Computed values

vacuum-separated HfO2 (-111) slab containing 3 cation layers and constructed from the monoclinic structure (space group P21/c), in-plane cell optimized, areas taken as A0 (as cut), no surface passivation | one-shot HSE06 on r2SCAN+rVV10 orbitals and geometries (remark: not checked against measurements; the k-mesh can miss a band edge) | E_vac − E_CBM(bulk) averaged over both faces 2.25 eV
a free-standing (011) film of 8 cation layers cut from polar orthorhombic (Pca21) ZrO2, polar axis c, with 1 × (3 O replaced by 2 N) on each face per 38 Å² cell | one-shot HSE06 on r2SCAN+rVV10 orbitals and geometries (remark: not checked against measurements; it may have no barrier to the lower form; only metastable; the k-mesh can miss a band edge) | depth of the bulk conduction band minimum below the vacuum level of the positive polar face 0.89 eV | bulk-based EA of the negatively polarized surface 1.84 eV